Computed values

Formula, System, Method, Remark, "Shortest hydrogen bond (O-H···S, from the surface's H to the acceptor) [Å]"
BuSH adsorbed on amorphous SiO2 with 4.1 OH per nm², "non-dissociative adsorption, θ = 0.69 nm⁻²", r2SCAN+rVV10, "one small patch, and a learned potential made the glass; the surface is metastable, as it has a lower form", 2.18